DFT results

transition-state theory on rev-vdW-DF2//r²SCAN+rVV10 (no better than guessing on published processes) gives the initial uptake of (1,3-cyclohexadiene)(p-cymene)ruthenium after the inhibitor bis(dimethylamino)dimethylsilane (100 Pa; a full layer wherever it stays) on bare Ru(0001) vs. methylated amorphous SiO₂ standing in for SiOCH, σ(Si-CH₃) = 2.8 nm⁻², σ(OH) = 1.4 nm⁻² (precursor at 10 Pa) (remark: this method missed its lab check on sticking probabilities; first steps on ideal surfaces, not a film's selectivity; one patch of a glass that a learned potential made; the limits are for a further step that takes 1 s or no time; the slab may have a lower form; this approach missed its lab check on selectivity; uptake on Ru(0001) may be too high; uptake on SiOCH is rough) a lower bound on log10 of the ratio of uptake rates, Ru(0001) to SiOCH, at 150 °C of -2.6, a lower bound on log10 of the ratio of uptake rates, Ru(0001) to SiOCH, at 250 °C of -2.0, a lower bound on log10 of the ratio of uptake rates, Ru(0001) to SiOCH, at 350 °C of -1.6, an upper end of the range of log10(rate on Ru(0001) / rate on SiOCH) for uptake at 150 °C of -1.5, an upper end of the range of log10(rate on Ru(0001) / rate on SiOCH) for uptake at 250 °C of -1.0 and an upper end of the range of log10(rate on Ru(0001) / rate on SiOCH) for uptake at 350 °C of 0.9.